First-principles data

amorphous SiO2 slab carrying 4.1 F atoms per nm² of surface, etch step (*O)SiF3 + ClF3(g) → *OClF2 + SiF4(g) (ClF3 breaking the last Si-O back bond; once the site has reacted with 2 HF), reaction site: Si, initial bonds to F: 1.56, 1.57 and 1.57 Å, to O: 1.60 Å, bond broken: 1.60 Å, cell area: 1.45 nm² / r2SCAN+rVV10 (remark: one edge is a state of the slab's back; one patch of a glass that a learned potential made; one site of one small amorphous model; the surface is metastable, as it has a lower form) / energy of the highest occupied state of the initial slab, referenced to vacuum: -8.70 eV / lowest unoccupied level of the slab relative to the vacuum level before reaction: -2.14 eV / vacuum-referenced energy of the slab's highest occupied state after reaction and desorption of any volatile product: -7.90 eV